Computed values

With DFT (PBEsol), we obtain for the (001) surface of Fe2CoNi (space group Cmcm) (4.0 Å film) a mean distance to the nearest neighbour of 2.339 Å, a distance between the film's outermost nuclei of 2.155 Å and a shortest distance between two atoms of 2.329 Å. Calculations on InGaN₂(010) surface (space group Pmc2₁) (5.9-Å-thick slab) with DFT (PBE) yield a mean distance to the nearest neighbour of 1.976 Å, a distance between the film's outermost nuclei of 3.793 Å and a shortest distance between two atoms of 1.937 Å. With DFT (PBE), we obtain for Al₅P₃N₂(112̄0) surface (space group R3m) (3.6-Å-thick slab) a mean distance to the nearest neighbour of 2.068 Å, a distance between the film's outermost nuclei of 2.777 Å and a shortest distance between two atoms of 1.804 Å. Calculations on CoFe(112̄0) surface (space group R3̄m) (3.8-Å-thick slab) with DFT (PBE) yield a mean distance to the nearest neighbour of 2.370 Å, a distance between the film's outermost nuclei of 2.412 Å and a shortest distance between two atoms of 2.246 Å. Calculations on hR6-calcium disilicide(112̄0) surface (5.8-Å-thick slab) with DFT (PBE) yield a mean distance to the nearest neighbour of 2.569 Å, a distance between the film's outermost nuclei of 4.311 Å and a shortest distance between two atoms of 2.350 Å. Calculations on the (100) surface of FeTeS (space group Pmn21) (9.0 Å film) with DFT (PBEsol) (remark: doubtful) yield a mean distance to the nearest neighbour of 2.236 Å, a distance between the film's outermost nuclei of 7.594 Å and a shortest distance between two atoms of 2.072 Å. Calculations on a thin (111)-oriented layer of Cu (copper) (thickness ~10 Å, Ag replacing the outermost Cu atoms) with DFT (PBEsol) yield a mean distance to the nearest neighbour of 2.517 Å, a height between the outermost atoms of 8.808 Å and a distance from a replaced site to the nearest atom of the rest of the film of 2.768 Å. With DFT (PBEsol), we obtain for the (111) surface of L12 Ni3Mn (space group Pm-3m) (4.0 Å film) a mean distance to the nearest neighbour of 2.417 Å, a distance between the film's outermost nuclei of 2.229 Å and a shortest distance between two atoms of 2.394 Å.